Calculated properties

BiSSbTe₂ (space group R3m), 2D sheet, thickness of 2 layers by r2SCAN+D3(BJ) (remark: doubtful) => CBM depth below vacuum 4.25 eV
AuCu₂Sn₃ (space group P-1), neutral Nᵢ defect, pure-element reservoirs, 24-atom supercell by MACE-MPA-0 (machine-learned potential) => ΔE_f 1.85 eV
AlBN2 (space group R3m), neutral N vacancy (next to 1 B), 28-atom cell, from the pure elements by PBE => ΔE_f 4.33 eV
Hf₃S₅Se (space group R3), 2D sheet, 1-layer slab by LDA => electron band mass 0.40 m0
Bi₃Sr₄ (space group I-43d), Ge_Bi defect, 8.33% Ge doping by LDA (remark: doubtful) => density of states N(E) averaged over approximately E_F ± 0.4 eV 0.595 states/eV per atom
ordered Ge₀.₅Sn₀.₅C (space group R3m) by WC => density of states N(E) averaged over approximately E_F ± 0.2 eV 0.061 states/eV per atom
Al₂Cd, (100) surface slab, ~7 Å slab cut parallel to {110} of the cubic parent structure, with Li occupying the outermost Cd sites by PBE => density of states N(E) averaged over approximately E_F ± 0.2 eV 0.444 states/eV per atom
Ba₂Ge₄Ni₅ (space group C2/m), (100)-oriented surface, d_slab = 10.8 Å by r2SCAN (remark: doubtful: it includes the strain energy of another functional's geometry) => surface energy γ 1.05 J/m2
α′-Ag3In (space group Pm-3m), (111) surface, 9.8 Å film by PBE => density of states N(E) averaged over approximately E_F ± 0.2 eV 0.416 states/eV per atom
BiGaNiZn (space group P3m1), (11-20)-oriented surface, d_slab = 8.1 Å by RPBE (remark: doubtful: it includes the strain energy of another functional's geometry) => surface energy γ 0.46 J/m2
PtGe₂ (platinum digermanide) (space group Pnnm), (010)-oriented surface, d_slab = 9.4 Å by PBE => vacuum work function 4.57 eV
ordered K₄Sb₂.₅P₀.₅ (space group Cm) by PBE+D3(BJ) => density of states N(E) averaged over approximately E_F ± 0.4 eV 0.316 states/eV per atom, mixing energy relative to K₄Sb₃ and K₄P₃ in the Cmcm structure 17.75 meV/atom
Si₉Sn₅ (space group Cm) by r2SCAN => density of states N(E) averaged over approximately E_F ± 0.4 eV 0.047 states/eV per atom
Cr₂N₅Ti₃ (space group C2/m) by PBEsol => smallest interatomic separation 2.040 Å
B₄ReTh (space group Cmmm) by SCAN (remark: doubtful: it includes the strain energy of another functional's geometry) => ΔE_f -0.55 eV/atom
TiAl (space group P4/nmm), (100) surface, 8.4 Å film by EAM (force field) => surface energy γ 1.27 J/m2
Al₃As₁₀Ga₂In₅ (space group Pm) by PBEsol => mass density 5.049 g/cm3, average nearest-neighbor distance 2.504 Å, unit cell dimension a 7.186 Å, cell length b 4.168 Å, lattice parameter c 17.12 Å, β (conventional cell) 97.94 deg
SSe₃SnTi (space group Pm) by PBE+D3(BJ) (remark: without LO-TO splitting) => highest Γ-point phonon frequency 327 cm-1
Mn₂P₂PtRu (space group Pmn2₁) by PBEsol => density of states N(E) averaged over approximately E_F ± 0.4 eV 0.445 states/eV per atom, degree of spin polarisation around E_F -21.93 %, largest on-site spin moment 2.934 Bohr magnetons
ZrSnS4 (space group P2/m), sheet, 1 layer by PET-OMat-S+D3(BJ) (machine-learned potential) => ΔE_f -0.96 eV/atom
ZrCl₄ (zirconium chloride) (space group P2/c) by PBE0@PBE => computed E_gap 5.92 eV
Al₄CuRu (space group R-3m), neutral Al_Ru defect, cell size N_atoms = 24 by rev-vdW-DF2 => density of states N(E) averaged over approximately E_F ± 0.4 eV 0.400 states/eV per atom
BiSbSeTe₂ (space group C2/m), 2D sheet, thickness of 2 layers by r2SCAN+D3(BJ)-ATM => CBM depth below vacuum 4.37 eV
ordered W₀.₂₅Mo₀.₇₅S₂ (space group Pmm2), neutral V_Mo defect (site 3 of 3), cell size N_atoms = 24 by LDA (remark: doubtful: the moment doesn't fit the electron count, so bands are partly filled on this k-mesh) => total spin moment m_s of the cell 1.778 Bohr magnetons, largest on-site spin moment 0.238 Bohr magnetons